According to r2SCAN+rVV10 on rescaled PBEsol geometries, the step along [1-12] on the (110) surface of cubic copper (Cu) [Fm-3m] (non-reconstructed (13 11 -1) vicinal slab, 1 ML step height, 12.4 Å terrace width) (remark: this method missed its lab check) has a step formation energy E_step per unit cell along the step of 184 meV and an E_step per unit length of 42.1 meV/Å.